Relaxed structures from a DFT study of S substituting for Al at the coincidence interface of Al-terminated θ-CuAl2(001) with TiN(001)

They can include metastable forms and reference structures, such as a clean host or a free molecule. Learned potentials proposed many of the starting structures, and made any amorphous part.

A slab (Al47Cu24N32STi32), relaxed in r2SCAN with the first 28 atoms held:
136
Lattice="6.0007 6.0007 0 -6.0007 6.0007 0 0 0 34.26" pbc="T T F"
N 0.001 3.001 12.831
N -2.999 6.002 12.831
N 3.002 6.001 12.831
N 0.001 9.002 12.831
N 0.001 0.001 12.852
Ti 1.492 1.51 12.868
N -2.999 3.001 12.852
N 3.002 3.001 12.852
Ti -4.491 4.51 12.868
Ti -1.49 4.492 12.868
Ti 1.51 4.51 12.868
N 0.001 6.001 12.852
Ti -1.508 7.493 12.868
Ti 1.492 7.511 12.868
Ti 4.493 7.492 12.868
Ti -1.49 10.493 12.868
Cu 0.001 0.001 14.768
Cu -2.999 3.001 14.768
Cu 3.002 3.001 14.768
Cu 0.001 6.001 14.768
Al 0.996 2.006 15.966
Al -0.994 3.996 15.966
Al -3.994 5.006 15.966
Al 2.007 5.006 15.966
Al -2.004 6.997 15.966
Al 3.997 6.996 15.966
Al 0.996 8.007 15.966
Al -0.994 9.997 15.966
S 0.007 6.001 3.959
Ti 0.002 6.001 6.082
N -1.504 1.506 6.498
N 1.507 1.506 6.497
N -4.494 4.495 6.498
N 4.497 4.496 6.497
Ti 0.001 0.001 6.649
Ti -2.999 3.001 6.648
Ti 0.002 3.004 6.644
N -1.507 4.493 6.553
N 1.511 4.493 6.554
Ti -2.997 6.002 6.645
Ti 3 6 6.646
N -1.507 7.509 6.553
N 1.511 7.51 6.554
Ti -2.999 9.002 6.648
Ti 0.001 8.999 6.644
N 0.001 0.001 8.636
N -2.999 3.001 8.629
N 0.002 3.002 8.624
N 3.002 3.001 8.628
N -2.999 6.002 8.625
N 3.002 6.001 8.625
N 0.001 9 8.625
Ti -1.504 1.508 8.654
Ti 1.506 1.508 8.654
Ti -4.493 4.494 8.654
Ti -1.452 4.546 8.659
Ti 1.456 4.546 8.658
N 0.002 6.001 8.667
Ti -1.453 7.456 8.658
Ti 1.455 7.457 8.658
Ti -1.503 10.494 8.654
Ti 0.002 0 10.742
Ti 0.003 3.001 10.733
Ti -3 6.003 10.733
Ti 3.002 6 10.733
Ti 0 9.002 10.733
N 1.5 1.502 10.803
Ti -2.999 3.001 10.759
Ti 3.002 3.001 10.759
N -4.497 4.502 10.802
N -1.496 4.502 10.803
N 1.502 4.505 10.803
Ti 0.001 6.002 10.818
N -1.499 7.498 10.803
N 1.499 7.501 10.803
N 4.499 7.5 10.802
N -1.498 10.501 10.803
Cu 0.001 0 17.173
Cu -2.999 3 17.175
Cu 3.002 3.001 17.173
Cu 0.002 6.001 17.175
Al -0.953 2.045 18.357
Al 0.954 3.953 18.356
Al -2.046 5.045 18.354
Al 3.961 5.039 18.357
Al -3.955 6.958 18.356
Al 2.044 6.959 18.359
Al -0.95 8.046 18.355
Al 0.953 9.956 18.355
Cu -2.999 3.002 19.567
Cu -5.999 6 19.565
Cu -0.001 5.999 19.568
Cu -2.999 8.999 19.567
Al 0.967 2.033 20.746
Al -0.955 3.957 20.747
Al -3.963 5.034 20.744
Al 2.035 5.035 20.744
Al -2.037 6.962 20.748
Al 3.964 6.963 20.741
Al -0.954 9.957 20.739
Al 0.963 8.036 20.759
Cu -2.995 3 21.954
Cu -0.003 5.996 21.958
Cu -2.996 8.999 21.954
Cu 0.002 11.997 21.951
Al -0.957 2.036 23.14
Al 0.966 3.96 23.146
Al 3.969 5.031 23.147
Al -2.035 5.034 23.166
Al -3.955 6.955 23.153
Al 2.044 6.955 23.154
Al -0.947 8.043 23.156
Al 0.956 9.945 23.15
Cu -2.989 8.997 24.35
Cu 0.002 11.987 24.345
Cu 0.017 5.995 24.363
Cu 3.004 8.986 24.356
Al 0.939 2.054 25.498
Al -0.957 3.954 25.533
Al -3.95 5.043 25.503
Al 2.076 5.037 25.492
Al 3.965 6.924 25.479
Al -2.04 6.95 25.508
Al 0.938 8.063 25.529
Al -1.012 10.008 25.617
Cu 0.011 0.027 26.787
Cu 2.965 2.982 26.792
Cu 0.022 6.021 26.835
Cu 2.977 8.993 26.821
Al 2.286 6.733 27.664
Al -0.947 2.064 27.775
Al 0.904 3.908 27.762
Al -2.07 5.076 27.781
Al -3.938 6.928 27.787
Al -0.942 8.102 27.762
Al 0.896 9.941 27.756
